Computed values

Within optB88-vdW on rev-vdW-DF2 geometries, an ordered monolayer of the carboxylic acid C13H26O2 (R-COOH → RCOO* + H*, R = dodecyl, H* on a surface anion) on bare tetragonal SrTiO3(001), SrO-ended (remark: this kind of calculation missed its lab check; at one density or more, includes a rearrangement of the surface) is found to have an optimal packing density in terms of energy per molecule, comparing 3.3 and 4.95 of 3.30 molecules/nm².
An ordered monolayer of the alcohol C10H5F17O (R-OH → RO* + ½ H2, R = 1H,1H,2H,2H-perfluorodecyl) on bare Rh(111) was studied in optB88-vdW on rev-vdW-DF2 geometries (remark: this kind of calculation missed its lab check), where its grafting density giving the lowest per-molecule energy (of 2.3, 2.68 and 3.22) equals 2.68 molecules/nm².
Within optB88-vdW on rev-vdW-DF2 geometries, an ordered monolayer of the amine C6H7N (R-NH2 → RNH2*, R = phenyl) on unmodified RuAl (110) surface (remark: this kind of calculation missed its lab check; r2SCAN+rVV10's magnetism here may be an artefact; at one density or more, a ring has leant over, and binds through its carbons) is found to have an optimal packing density in terms of energy per molecule, comparing 3.19 and 3.99 of 3.19 molecules/nm².
Within optB88-vdW on rev-vdW-DF2 geometries, an ordered monolayer of the carboxylic acid C11H5F17O2 (R-COOH → RCOO* + ½ H2, R = 1H,1H,2H,2H-perfluorodecyl) on bare Pd(111) (remark: this kind of calculation missed its lab check; r2SCAN+rVV10's magnetism here may be an artefact; at one density or more, without spin, though the layer may be magnetic) is found to have a grafting density giving the lowest per-molecule energy (of 2.54, 3.05 and 3.81) of 3.05 molecules/nm².
Within BEEF-vdW on rev-vdW-DF2 geometries, an ordered monolayer of the amine C18H39N (R-NH2 → RNH2*, R = octadecyl) on bare Re(0001) (remark: this kind of calculation missed its lab check) is found to have a grafting density giving the lowest per-molecule energy (of 3.81, 4.36 and 5.08) of 3.81 molecules/nm².
An ordered monolayer of the carboxylic acid C5H10O2 (R-COOH → RCOO* + H*, R = butyl, H* on a surface anion) on bare β-Ga2O3(010) was studied in rev-vdW-DF2 (remark: this kind of calculation missed its lab check), where its grafting density giving the lowest per-molecule energy (of 1.46, 2.91 and 4.37) equals 1.46 molecules/nm².